CrPtF6 (P-31c), on the lattice of CoPtF6
functional: r²SCAN+rVV10
magnetic moment: 0.50 μ_B/atom

Ge₂Sn₂STe₃ (P4mm, tetragonal)
functional: LDA (VWN)
remark: doubtful: the gap is so narrow that the bands may be inverted
conduction-band effective mass: 0.19 m₀